Calculated properties

RPBE ΔSCF on r2SCAN+rVV10 geometries gives a Ti atom (bonded to 4 I, and to O and 2 Ru of the surface) of intact adsorbed TiI4 on Ru(0001)-p(2×2)-O (θ = 1/4, hcp sites) (coverage 0.99 per nm²) (remark: its lab check passed, but had no case like this; partly dissociated, with a bond stretched by over 18%; its calibration, in a metal, may not carry over; at best metastable, as a reacted form is lower; a bond of the surface opens; less sure for a transition metal in a compound) a Ti 2p3/2 binding energy (referenced to the Fermi level, calibrated to one measured line) of 454.84 eV.
HSE06 on r2SCAN geometries predicts that an In atom (bonded to 5 O; 2.53 Å from the defect) at interstitial H (charge -1; as a hydroxyl; nearest metals In at 2.4 Å, In at 2.5 Å, In at 2.5 Å, In at 2.6 Å and In at 3.1 Å) in amorphous In-Ga-Zn oxide (In:Ga:Zn = 10:1:1) (remark: such values missed their lab check, which had only other elements; a learned potential made the glass; it may ionize in a larger cell; metals trap two of the electrons, and in HSE06 such forms are almost never as stable as charge +1; includes a lasting rearrangement of the glass) has a ¹¹⁵In C_Q of 346 MHz.
r2SCAN meta-GGA predicts that an In atom (with a share of the trapped electrons; neighbours O at 2.20, 2.27 and 2.35 Å; nearest metal Zn at 2.88 Å; 3.05 Å from the defect) at interstitial H (charge -1; as a hydroxyl; nearest metals Ga at 2.4 Å, Zn at 2.5 Å, In at 3.1 Å, Ga at 3.4 Å and Zn at 3.7 Å) in a-In–Ga–Zn–O with cation ratio In:Ga:Zn = 1:3:2 (remark: a learned potential made the glass; it may ionize in a larger cell; metals trap two of the electrons, and in HSE06 such forms are almost never as stable as charge +1) has a defect-induced increase in the s-electron population of the atom's sphere of 0.32.
r2SCAN+rVV10 gives the reaction Ta-O + NH3 → Ta-NH2 + H-O of one molecule with one Ta-O bond in amorphous Ta2O5 (at one 2.02 Å bond picked as typical, with the attacked Ta bonded to 6 O, and the leaving O to 2 Ta at an angle of 167° to the bond, in the product) (remark: a learned potential made the glass; other bonds change too; the attacked bond doesn't fully break) a Bader atomic charge Q of the attacked tantalum centre of 2.95 e, an AIM charge on the departing oxygen atom of -1.28 e, a Bader charge on the N atom of the molecule of -1.37 e and an atoms-in-molecules (AIM) net charge of the transferred hydrogen of 0.67 e.
RPBE + defect scattering theory predicts that a Re atom occupying an Al lattice site in cubic ruthenium aluminide (RuAl) [Pm-3m] (remark: not checked against measurements) has a specific residual resistivity (dilute limit) of 5.33 μΩ cm per at.%.
RPBE predicts that a pseudomorphically strained W thin film on an adsorbate-free cubic TaN(100) substrate (remark: the same calculation in r2SCAN+rVV10 missed its lab check on wetting; depends on the slab's thickness, as the crystal is unstable; includes a change of the substrate itself; a soft, vacancy-free slab, unlike the real crystal; the slab's layers can slide, which moves energies by 0.2 eV) has an energy per atom to add ML 2, referenced to strain-free bulk metal of -0.54 eV.
r2SCAN meta-GGA gives a Rh atom occupying a Si lattice site in tetragonal GeSi<sub>3</sub> [P-4m2] (an ordered alloy, on the 1c site with 4 Si neighbours at a mean 2.36 Å) (remark: may be far off, from a poor partition) a Q<sub>Bader</sub>(Rh), q = +1 of -1.35 e, a Q<sub>Bader</sub>(Rh), q = 0 of -1.38 e and a Q<sub>Bader</sub>(Rh), q = -1 of -1.42 e.
RPBE predicts that a 5-atom Al cluster on Ta(110) (unreacted with the surface) (remark: the same calculation in r2SCAN+rVV10 missed its lab check) has an energy of the heaped or upright form less the flat-lying form of 0.31 eV.
r2SCAN+rVV10 gives HfO<sub>2</sub>:Ti (Pca2₁, Ti on 12.5% of cation sites) (stress-free, one quasi-random Hf28Ti4O64 cell) (remark: not checked against measurements) an average ion-clamped dielectric constant ε<sub>∞</sub> of 5.01.
PBE0-D3(BJ)//ωB97X-D3(BJ) gives the gas-phase dissociative electron attachment e⁻ + TaCl4(NEt2) → TaCl3(NEt2) + Cl⁻ (remark: not checked against measurements) a 0 K thermochemical limit for the reaction of 0.25 eV.
r2SCAN+rVV10//PBE0-D3(BJ) gives the gas-phase reaction Al(CH3CH(CH2)CH3)Br2 → AlHBr2 + CH3C(CH2)CH3 (remark: the same calculation in ωB97M-V missed its lab check) a ΔH<sub>rxn</sub> at 298 K of 117.9 kJ mol⁻¹.
scalar-relativistic r2SCAN gives an isolated pair of neutral He and Ru atoms (lowest electronic state found) a relative energy E<sub>rel</sub> of the second-lowest vs. the lowest electronic configuration found at 0.3 Å of 0.15 eV, a relative energy E<sub>rel</sub> of the second-lowest vs. the lowest electronic configuration found at 0.45 Å of 0.81 eV, a relative energy E<sub>rel</sub> of the second-lowest vs. the lowest electronic configuration found at 0.5 Å of 0.57 eV, a relative energy E<sub>rel</sub> of the second-lowest vs. the lowest electronic configuration found at 0.6 Å of 0.24 eV, a relative energy E<sub>rel</sub> of the second-lowest vs. the lowest electronic configuration found at 0.7 Å of 0.09 eV and a relative energy E<sub>rel</sub> of the second-lowest vs. the lowest electronic configuration found at 0.8 Å of 0.09 eV.
B2GP-PLYP-D3(BJ)//ωB97X-D3(BJ) predicts that dissociative electron capture by gaseous Ta(SiH<sub>3</sub>)Cl<sub>4</sub> to give Ta(SiH<sub>3</sub>)Cl<sub>3</sub> + Cl⁻ (remark: not checked against measurements) has a 0 K thermochemical limit for the reaction of 0.46 eV.
harmonic transition-state theory on r2SCAN+rVV10//rev-vdW-DF2 gives the reaction Ni(cyclo[CCHCHCHCH])(NO)* → Ni(NO)* + cyclo[CCHCHCHCH]* on Ni-terminated δ-Ni2Si(100) (axes b < a < c) (remark: the same calculation in rev-vdW-DF2 missed its lab check on barriers) a 200 °C forward rate constant, log10(k/s⁻¹) of 7.1, a 300 °C forward rate constant, log10(k/s⁻¹) of 8.1, a 400 °C forward rate constant, log10(k/s⁻¹) of 8.8 and a log10 of the site-normalized backward rate constant in s⁻¹ at unit coverages, 300 °C of 7.9.
DLPNO-CCSD(T)/CBS//B3LYP-D4 plus ωB97M-V/SMD solvation predicts that the aqueous cleavage of the Si-O bond of Si(OH)3-OCH3 (a cluster model of deposited SiO2) by HF2⁻ (3 further explicit waters, etchant at 1 mol/L, associative path) (remark: this method missed its lab check) has a ΔG(separated reactants → reactant complex) at 25 °C of 9.3 kJ mol⁻¹, a Gibbs free energy of the first transition state (Si-F bond formation and H transfer) relative to the separated reactants at 25 °C of 41.2 kJ mol⁻¹, a ΔG(INT1, adduct) at 25 °C relative to separated reactants of 21.6 kJ mol⁻¹, a ΔG of TS2 vs. separated reactants (H transfer, 25 °C) of 60.6 kJ mol⁻¹, a G(INT2, adduct) − G(separated reactants) at 25 °C of 13.0 kJ mol⁻¹ and a G(TS3, Si-O breaking) − ΣG(isolated reactants) at 25 °C of 16.3 kJ mol⁻¹.
optB88-vdW//rev-vdW-DF2 gives CO on the (111) surface of rhodium precovered with 9.9 AlCl species per nm² (1.01 nm² cell) (remark: the same calculation in rev-vdW-DF2 missed its lab check on clean surfaces; the layer rearranges into a higher form than its reference, and a lower one may exist; an adsorbed state may be short-lived) an adsorption energy E<sub>ads</sub> (negative = bound) of -0.27 eV and a ΔE<sub>ads</sub> relative to the clean surface (positive = weaker adsorption) of 1.73 eV.
r2SCAN with semicore states gives an O atom (bonded to 3 In and 1 Zn at 1.96 to 2.42 Å) in non-crystalline In-Zn oxide of metal composition In:Zn = 5:1 (defect-free, quenched sample 1) (remark: such values missed their lab check; a learned potential made the glass) a ¹⁷O quadrupole coupling constant (C_Q) of 3.08 MHz.
CCSD(T)//ωB97X-D3(BJ) gives gaseous MoCl4I (name: tetrachloroiodomolybdenum) (remark: not checked against measurements; probably a little low, as the bonds to iodine come out too short) an E(neutral) − E(anion) with both at the neutral equilibrium geometry of 3.75 eV and an anion VDE of 4.20 eV.
r2SCAN+rVV10 predicts that the reaction Si-O + NH3 → Si-NH2 + H-O of one molecule with one Si-O bond in bond-switch-generated a-SiO<sub>2</sub> of normal density (at one 1.62 Å bond picked as typical, with the attacked Si bonded to 4 O, and the leaving O to 2 Si at an angle of 157° to the bond, before the molecule comes) (remark: the glass is a bond-switching model) has a Bader atomic charge Q of the attacked silicon centre of 3.27 e and an AIM charge on the departing oxygen atom of -1.65 e.
r2SCAN meta-GGA predicts that a F atom occupying an O lattice site adjacent to a vacant Al site in alpha-alumina (charge -2) (remark: such values missed their lab check, which had only other elements) has an initial-state shift in Al 2p core-electron binding energy (ΔCEBE) from its perfect-crystal value, for a single atom 0.9 Å from the defect center of -0.71 eV, an initial-state shift in Al 2p core-electron binding energy (ΔCEBE) from its perfect-crystal value, for a single atom 2.8 Å from the defect center of -0.05 eV, an initial-state shift in Al 2p core-electron binding energy (ΔCEBE) from its perfect-crystal value, for a single atom 3.7 Å from the defect center of -0.80 eV, an initial-state shift in Al 2p core-electron binding energy (ΔCEBE) from its perfect-crystal value, for a single atom 4.2 Å from the defect center of -0.21 eV, an initial-state shift in Al 2p core-electron binding energy (ΔCEBE) from its perfect-crystal value, for a single atom 5.2 Å from the defect center of -1.38 eV and an initial-state shift in Al 2p core-electron binding energy (ΔCEBE) from its perfect-crystal value, for a single atom 5.7 Å from the defect center of -0.96 eV.
scalar-relativistic LDA gives an isolated system of one neutral phosphorus atom and one neutral platinum atom (lowest electronic state found, classical scattering by the repulsive part of the potential, by centre-of-mass energy) (remark: not checked against measurements) a transport cross section at 100 eV of 3.89 Å², a transport cross section at 300 eV of 2.51 Å², a transport cross section at 1000 eV of 1.35 Å² and a transport cross section at 3000 eV of 0.687 Å².
PBEsol on HSE06 geometries predicts that a C atom occupying an O lattice site adjacent to a H interstitial defect in monoclinic HZO (HfZrO<sub>4</sub>) [Pc] (polar orthorhombic phase, Hf and Zr in alternate (001) planes, charge 0, spin 1/2, on the O site with 2 Hf and 1 Zr at a mean 2.11 Å, about C1 symmetry) (remark: this charge is never the stable one) has a total carbon spin population of 0.60 electrons, a total hydrogen spin population of 0.05 electrons, a total hafnium spin population of 0.07 electrons, a total oxygen spin population of 0.23 electrons and a total zirconium spin population of 0.05 electrons.
ωB97M-V//ωB97X-D3(BJ) gives the gas-phase electron-impact dissociative ionization YI + e⁻ → Y⁺ + I + 2e⁻ (remark: not checked against measurements; includes a large, rough spin-orbit shift; a ground state's spin is unsure; spin-contaminated) a 0 K thermochemical limit for the reaction of 9.72 eV.
PBEsol ΔSCF on r2SCAN+rVV10 geometries gives a surface Si atom (bonded to 3 Co and Si, and to N of the adsorbate; 0.3 Å above the adsorbate-free surface's top heavy atom; one of 2 alike) beside reacted Ta(NMe2)5 (split into C8H24N4Ta (on Co and Si) and C2H6N (on Si)) on bare CoSi2(111), ending in a Si-Co-Si trilayer (coverage 0.91 per nm²) (remark: its lab check passed, but had no case like this; other products may be lower) a Si 2p3/2 binding energy (referenced to the Fermi level, calibrated to one measured line) of 99.63 eV and a Si 2p3/2 CLS relative to the substrate component of 0.05 eV.
RPBE on r2SCAN+rVV10 geometries gives a ferroelectric o-phase (Pca21) Hf<sub>0.5</sub>Zr<sub>0.5</sub>O<sub>2</sub> (001) layer between two grounded Mo (110) contacts (8 cation planes thick, ordered alloy, bcc Mo strained to fit the film, single domain, polarization counted from cubic fluorite, with Si in place of all the outermost cations at its top interface, polarized toward the top interface) (remark: not checked against measurements; an interface reacted) an E<sub>z</sub> in the film (+z along the out-of-plane polarization) of -3.5 MV/cm.
r2SCAN meta-GGA predicts that a Zn atom (bonded to 4 O at 1.89 to 2.02 Å) in a-InGaZnO<sub>4</sub> (cooling rate 3 K/ps) (defect-free, quenched sample 1) (remark: such values missed their lab check; a learned potential made the glass) has a C_Q(⁶⁷Zn) of -12.1 MHz and an EFG asymmetry parameter η of 0.81.
B3LYP-D4/C-PCM predicts that the first intermediate in the aqueous cleavage of the Si-N bond of Si(NH2)2(OH)-NHSiH3 (a cluster model of silicon nitride) by HF with H3O⁺ (3 further explicit waters, etchant at 1 mol/L, its parts already together, associative path; at this point: adduct) has a Si–N_LG distance (LG: leaving group) of 1.725 angstrom, a Si–F bond distance (new bond) of 1.758 angstrom and an angle θ between the newly formed bond and the bond to the leaving group (LG) of 91 °.
r2SCAN meta-GGA gives an Au atom occupying a Hf lattice site in o-hafnium oxide [Pca2<sub>1</sub>] a Q<sub>Bader</sub>(Au), q = +1 of 1.67 e, a Q<sub>Bader</sub>(Au), q = 0 of 1.42 e, a Q<sub>Bader</sub>(Au), q = -1 of 1.23 e, a Q<sub>Bader</sub>(Au), q = -2 of 0.93 e and a Q<sub>Bader</sub>(Au), q = -3 of 0.45 e.
ωB97M-V/SMD//B3LYP-D4 predicts that the third transition state in the aqueous cleavage of the Si-N bond of Si(NHSiH3)2F-NHSiH3 (a cluster model of silicon nitride) by F⁻ (3 further explicit waters, etchant at 1 mol/L, associative path; at this point: Si-F forms) has a Si-N Wiberg bond order (bond to the leaving group) of 0.66, an IAO atomic charge at the Si centre of 1.79 e, a q<sub>IAO</sub>(leaving N) of -1.20 e and a forming-bond Si–F Wiberg index of 0.19.
RPBE ΔSCF on r2SCAN+rVV10 geometries gives an O atom (bonded to C, and to Ti of the surface) of intact adsorbed EtCOOH on clean TiN(100) surface (coverage 0.86 per nm²) (remark: its lab check passed, but had no case like this; at best metastable, as a reacted form is lower) an O 1s binding energy (referenced to the Fermi level, calibrated to one measured line) of 532.54 eV.
scalar-relativistic r2SCAN gives an isolated system of one neutral selenium atom and one neutral xenon atom (lowest electronic state found, classical scattering by the repulsive part of the potential, by centre-of-mass energy) (remark: not checked against measurements) a transport cross section at 100 eV of 5.35 Å², a transport cross section at 300 eV of 3.28 Å², a transport cross section at 1000 eV of 1.79 Å² and a transport cross section at 3000 eV of 0.932 Å².
r2SCAN-D4//ωB97X-D3(BJ) predicts that the gas-phase electron–InCl<sub>2</sub>Br collision process yielding the InCl<sub>2</sub>⁺ fragment ion, a neutral Br atom and 2 free electrons (remark: not checked against measurements) has a 0 K thermochemical limit for the reaction of 11.38 eV.